DFT results

Within PBEsol (partly with r²SCAN force constants) + T-matrix and Boltzmann transport, the Ni(i) defect in AlN (orientation-averaged, 1E20 defects/cm3, defect charge +1 e, 1 unpaired e⁻, free-carrier scattering not included) (remark: the same calculation in r2SCAN missed its lab check on dopants that give free carriers; the defect's scattering is probably a little low; leaves out scattering by the defect's spin or reorientation; sensitive to a small gap between the defect's levels) is found to have a reduction in lattice thermal conductivity at 300 K of 67 % and a Δ(1/κ) at 300 K of 6.4 m K/kW.
Within PBEsol (partly with r²SCAN force constants) + T-matrix and Boltzmann transport, the Nb(Ga) defect in ZnInGaO4 in R3m (ordered structure, charge state +2, phonon-carrier scattering neglected, defect concentration 1×10²⁰ cm⁻³, directionally averaged) (remark: the same calculation in r2SCAN missed its lab check on dopants that give free carriers; the defect's scattering is probably a little low; the real, disordered material conducts heat much less well; probably a little high, from the phonon mesh) is found to have a reduction in lattice thermal conductivity at 300 K of 10 %.
Within PBEsol (partly with r²SCAN force constants) + T-matrix and Boltzmann transport, N on O's site in wurtzite ZnO in P63mc (charge +1, 2 unpaired electrons, no free-carrier scattering, 1e20 defects/cm³, averaged over directions) (remark: the same calculation in r2SCAN missed its lab check on dopants that give free carriers; the defect's scattering is probably a little low; leaves out scattering by the defect's spin or reorientation; from a small supercell, whose images affect the defect strongly; sensitive to a small gap between the defect's levels) is found to have a reduction in lattice thermal conductivity at 300 K of 25 % and a Δ(1/κ) at 300 K of 7.4 m K/kW.
Interstitial Co in α-Al2O3 in R-3c (charge +1, 2 unpaired electrons, no free-carrier scattering, 1e20 defects/cm³, averaged over directions) was studied in HSE06 (partly with r²SCAN force constants) + T-matrix and Boltzmann transport (remark: the same calculation in r2SCAN missed its lab check on dopants that give free carriers; the defect's scattering is probably a little low; leaves out scattering by the defect's spin or reorientation), where its reduction in lattice thermal conductivity at 300 K equals 23 % and its Δ(1/κ) at 300 K equals 7.9 m K/kW.
Within r²SCAN + T-matrix and Boltzmann transport, Sn on As's site in zinc-blende InAs in F-43m (charge +1, 2 unpaired electrons, no free-carrier scattering, 1e20 defects/cm³) (remark: this method missed its lab check on dopants that give free carriers; the defect's scattering is probably a little low; leaves out scattering by the defect's spin or reorientation; rough, as its electronic state depends on the k-points; the host's gap nearly or wholly closes in this functional; sensitive to a small gap between the defect's levels) is found to have a reduction in lattice thermal conductivity at 300 K of 51 % and a Δ(1/κ) at 300 K of 42 m K/kW.
Within PBEsol (partly with r²SCAN force constants) + T-matrix and Boltzmann transport, the Ti(i) defect in cubic BAs (defect charge +1, spin moment 3 μ_B, concentration 1·10²⁰ cm⁻³, neglecting scattering by free electrons and holes) (remark: the same calculation in r2SCAN missed its lab check on dopants that give free carriers; leaves out scattering by the defect's spin or reorientation) is found to have a reduction in lattice thermal conductivity at 300 K of 89 % and a Δ(1/κ) at 300 K of 6.8 m K/kW.
Within PBEsol (partly with r²SCAN force constants) + T-matrix and Boltzmann transport, the B(P) defect in InP (neutral defect with 2 unpaired electrons, concentration 1 × 10²⁰ cm⁻³) (remark: the same calculation in r2SCAN missed its lab check; leaves out scattering by the defect's spin or reorientation; rough, as its electronic state depends on the k-points; sensitive to a small gap between the defect's levels) is found to have a reduction in lattice thermal conductivity at 300 K of 59 % and a Δ(1/κ) at 300 K of 28 m K/kW.
The Mn(Ga) defect in GaSb (defect charge -1, spin moment 5 μ_B, concentration 1·10²⁰ cm⁻³, neglecting scattering by free electrons and holes) was studied in r²SCAN + T-matrix and Boltzmann transport (remark: this method missed its lab check on dopants that give free carriers; the defect's scattering is probably a little low; leaves out scattering by the defect's spin or reorientation), where its reduction in lattice thermal conductivity at 300 K equals 39 % and its Δ(1/κ) at 300 K equals 17 m K/kW.
The Sr(Si) defect in zinc-blende Ge0.5Si0.5 (ordered host, q = 0, Sr relaxes off-site to an interstitial-like position next to a vacancy, n_def = 1 × 10²⁰ cm⁻³) was studied in r²SCAN + T-matrix and Boltzmann transport (remark: this method missed its lab check; rough, as its electronic state depends on the k-points; the real, disordered material conducts heat much less well; rough, as an atom is too loosely held to be harmonic; sensitive to a small gap between the defect's levels), where its reduction in lattice thermal conductivity at 300 K equals 79 % and its Δ(1/κ) at 300 K equals 30 m K/kW.
Within HSE06 (partly with r²SCAN force constants) + T-matrix and Boltzmann transport, the Cu(C) defect in 3C-SiC in F-43m (neutral defect with 3 unpaired electrons, concentration 1 × 10²⁰ cm⁻³) (remark: the same calculation in r2SCAN missed its lab check; leaves out scattering by the defect's spin or reorientation; may not be converged in the phonon mesh; from a small supercell, whose images affect the defect strongly) is found to have a reduction in lattice thermal conductivity at 300 K of 61 % and a Δ(1/κ) at 300 K of 2.8 m K/kW.
The Cu(i) defect in corundum-type Ga2O3 (defects of charge +1 at 1×10²⁰ cm⁻³, no scattering by free electrons or holes, mean over crystal directions) was studied in r²SCAN + T-matrix and Boltzmann transport (remark: this method missed its lab check on dopants that give free carriers; the defect's scattering is probably a little low; rough, as an atom is too loosely held to be harmonic), where its reduction in lattice thermal conductivity at 300 K equals 18 % and its Δ(1/κ) at 300 K equals 13 m K/kW.
Ca on In's site in bixbyite In2O3 in Ia-3 (C2-symmetric In site, charge +1, no free-carrier scattering, 1e20 defects/cm³) was studied in HSE06 (partly with r²SCAN force constants) + T-matrix and Boltzmann transport (remark: the same calculation in r2SCAN missed its lab check on dopants that give free carriers; the defect's scattering is probably a little low), where its reduction in lattice thermal conductivity at 300 K equals 13 % and its Δ(1/κ) at 300 K equals 12 m K/kW.
The Cl(O) defect in rutile SnO2 (defects of charge +1 at 1×10²⁰ cm⁻³, no scattering by free electrons or holes, mean over crystal directions) was studied in HSE06 (partly with r²SCAN force constants) + T-matrix and Boltzmann transport (remark: the same calculation in r2SCAN missed its lab check on dopants that give free carriers; the defect's scattering is probably a little low; rough, as an atom is too loosely held to be harmonic), where its reduction in lattice thermal conductivity at 300 K equals 19 % and its Δ(1/κ) at 300 K equals 5.0 m K/kW.
Within HSE06 (partly with r²SCAN force constants) + T-matrix and Boltzmann transport, Hf on Ga's site in zinc-blende GaAs in F-43m (neutral, 1 unpaired electron, 1e20 defects/cm³) (remark: the same calculation in r2SCAN missed its lab check; leaves out scattering by the defect's spin or reorientation; from a small supercell, whose images affect the defect strongly; the force constants are rough) is found to have a reduction in lattice thermal conductivity at 300 K of 51 % and a Δ(1/κ) at 300 K of 23 m K/kW.
The F(Te) defect in ZnTe (charge state +1, off-center F, free-carrier scattering neglected, defect concentration 1×10²⁰ cm⁻³) was studied in r²SCAN + T-matrix and Boltzmann transport (remark: this method missed its lab check on dopants that give free carriers; the defect's scattering is probably a little low), where its reduction in lattice thermal conductivity at 300 K equals 62 % and its Δ(1/κ) at 300 K equals 91 m K/kW.